a Si dangling bond (backed by two O and one Si) with added F near the interface of SiO2 on Si(111) (1.4 Å into the amorphous SiO2 from interface 1) was studied in HSE06 hybrid DFT (remark: one site in one model; the site was built around H, so may be tight; a lower structure may be missing; not checked against measurements), where its passivation reaction energy referenced to molecular F$_2$ (E$_F$ at Si mid-gap, negative = exothermic) equals -5.75 eV and its energy of the passivation reaction consuming HF and liberating 1/2 H$_2$, for a Fermi level in the middle of the Si gap (negative values exothermic) equals -2.84 eV.